Q: What does r²SCAN+rVV10 give for GaN(101̄0) with 6.1 × 10¹⁴ HF cm⁻² adsorbed, terminated by one F on each top Ga and one H on each top N (0.99 nm^2 surface supercell) (remark: a rebuilt layer, which a real surface needn't reach; from a provisional projection)?
A: The average ICOHP of the F-Ga bonds for added F coordinated to 2 Ga is -4.27 eV and the ⟨ICOBI⟩(F–Ga), added F, CN_Ga = 2 is 0.37.